formula  symmetry  system  theory  result
HfZnMn  I4mm, No. 107  -  DFT (PBEsol)  electronic density of states near the Fermi level (within about 0.4 eV) 0.893 states/eV per atom; largest normal-mode wavenumber at the simulation cell's Brillouin-zone center 211.4 cm^-1; max. atomic spin moment m_s 2.328 μB
SrCaIrRh3  R3m, No. 160  biaxially strained by +2% in the (11-20) plane  DFT (r2SCAN)  theoretical band gap 0.0 eV
WRu4Al3  I4/mmm, No. 139  -  DFT (r2SCAN)  unit-cell parameter a 4.263 Å; cell parameter along the c axis 12.03 Å; mass per unit volume 10.16 g/cc; nearest-neighbor distance averaged over all atoms 2.594 Å
C10H4N2S2  P-1  at 2 GPa  PET-OMAD-S+D3(BJ) (machine-learned potential)  wavenumber of the lowest-lying optical phonon at the Brillouin zone centre (negative if imaginary) 74.63 cm^-1